Simulation summary

We ran r²SCAN on an O atom (bonded to 1 In, 1 Ga and 2 Zn; to 2 In and 2 Zn without the defect; 3.44 Å from the defect) at interstitial H (charge +1; as a hydroxyl; nearest metals Zn at 2.3 Å, In at 2.6 Å, Ga at 2.6 Å, Zn at 2.7 Å and In at 3.0 Å) in a-InGaZnO4 obtained at a quenching rate of 270 K ps⁻¹ (remark: such values missed their lab check; a learned potential made the glass) and found that its NQCC C_Q for ¹⁷O is -1.83 MHz and its EFG tensor asymmetry is 0.71.